Simulation summary

[r²SCAN] Mg3Ta2N4 in Cm, no. 8: cell volume per atom = 12 Å3/atom
[r²SCAN] SrZnAl2S5 in P21212, no. 18: cell volume per atom = 23 Å3/atom